Computed values

1. gas-phase ligand exchange Ir(acac)(CO)2 + AlCl3 → IrCl(CO)2 + Al(acac)Cl2, acac: acetylacetonate: r2SCAN-D4//ωB97X-D3(BJ) (remark: not checked against measurements) enthalpy of the singlet transition state for step 2 of 2 relative to the separated reactants at 298 K -125.1 kJ/mol
2. amorphous In-Ga-Zn oxide (In:Ga:Zn = 2:1:1), In atom (bonded to 5 O; 3.20 Å from the defect) at interstitial H (charge -1; as H on metal; nearest metals Zn at 1.6 Å, Ga at 1.8 Å, In at 3.0 Å, In at 3.2 Å and Zn at 3.3 Å): r2SCAN (remark: such values missed their lab check, which had only other elements; a learned potential made the glass; usually not the lowest form at this charge) C_Q(¹¹⁵In) 157 MHz, electric field gradient asymmetry parameter 0.47
3. HBr-adsorbed β-Ga$_2$O$_3$(010) (rearranged, initially clean, 7.3 molecules/nm²), in-plane supercell area: 1.37 nm2: r2SCAN+rVV10 (remark: a rebuilt layer, which a real surface needn't reach) ⟨q$_{Bader}$⟩ before modification, surface O sites taking up 1 added H -1.27 e, mean net atomic charge (Bader) after modification, surface O with 1 added H neighbours -1.29 e, starting mean length of the surviving O–Ga back bonds at surface O to which 1 added H will be bonded 1.905 angstrom, mean bond distance from surface O carrying 1 added H to its back-bonded Ga neighbours, intact bonds, after modification 1.910 angstrom
4. pseudomorphic Fe overlayer on Nb(110): r2SCAN+rVV10 epitaxial strain vs. relaxed bcc (110) of the film material (tension > 0) 15.4 %
5. clean TiN(100), ordered monolayer of the thiol C6H6S (R-SH → RS* + ½ H2, R = phenyl), coverage 3.74 molecules nm⁻², 1 per surface cell: rev-vdW-DF2 (remark: this kind of calculation missed its lab check; such tilts were far too large) tilt angle of the tails relative to the surface normal 49 °
6. pristine (100) facet of Cu, ordered monolayer of the phosphonic acid C18H39O3P (R-PO(OH)2 → RPO3* + H2, R = octadecyl): rev-vdW-DF2 (remark: this kind of calculation missed its lab check) surface coverage that minimizes the energy per molecule (out of 3.94, 4.51 and 5.26) 3.94 molecules/nm²
7. F-transfer step from adsorbed IrF$_5$ to the Ir(111) surface, IrF$_5$* → IrF$_4$* + F*: rev-vdW-DF2 (remark: this method missed its lab check; further bonds break past the saddle) E$_{TS}$ − E$_{IS}$, with the adsorbed reactant as initial state 0.43 eV
8. densified amorphous SiO$_2$ network, one CO molecule, lowest-energy site in one cell, centered 2.99 Å from the nearest atom of the pristine glass, shortest O–O contact 2.91 Å: r2SCAN+rVV10 (remark: not checked against measurements; the glass is a bond-switching model) solution energy (relative to the free gas, negative if bound) -0.35 eV, zero-point vibrational energy (ZPVE) correction to the solution energy 0.04 eV
9. indium gallium zinc oxide [P2/m], oxygen–indium divacancy ($\mathrm{V_{O}}$–$\mathrm{V_{In}}$), ordered cation sublattice, sites In(6 O, d̄ = 2.19 Å) and O(3 In + 1 Zn, d̄ = 2.12 Å), M = 1 μB at q = +2 and 2 μB at q = +1, metastable state for q = +2: HSE06 (remark: may be a broken-symmetry spin state; one charge is never the lowest (negative U); one charge would lose its carrier to a band; such values missed their lab check) effective harmonic phonon energy of the q = +2 potential energy curve in the +2/+1 configuration coordinate diagram 24 meV, E$_{rel}$ (q = +1, from the q = +2 geometry) 1.06 eV, HR factor, q = +1, starting at the q = +2 geometry 28, effective harmonic phonon energy of the q = +1 potential energy curve in the +2/+1 configuration coordinate diagram 32 meV, luminescence band width at 0 K for capture of an electron by the defect with charge +2 0.52 eV
10. diamond cubic elemental silicon [Fd$\bar{3}$m], oxygen–vacancy complex ($\mathrm{O_{i}}$–$\mathrm{V_{Si}}$), minimum-energy configuration at every charge state: HSE06 (remark: a charge isn't stable at this strain) change in defect formation energy at -2% biaxial strain in the (001) plane, most favorable orientation, charge state -1, Fermi level at the VBM -659 meV
11. bare GaN(10-10), C atom (in CH3; bonded to 3 H, and to Ga of the surface) of reacted SiMe3Cl (split into C2H6ClSi (on Ga and N) and CH3 (on Ga)), coverage 1.01 per nm²: PBEsol ΔSCF on r2SCAN+rVV10 geometries (remark: not checked against measurements; other products may be lower) core-level shift (CLS) of C 1s relative to the C atom with 3 H and one Si as nearest neighbors in the free Me3SiCl molecule -1.62 eV
12. gas-phase dissociative ionization e⁻ + GeMe(NH2) → GeMe⁺ + NH2 + 2 e⁻: CCSD(T)//ωB97X-D3(BJ) (remark: not checked against measurements) 0 K thermochemical limit for the reaction 10.81 eV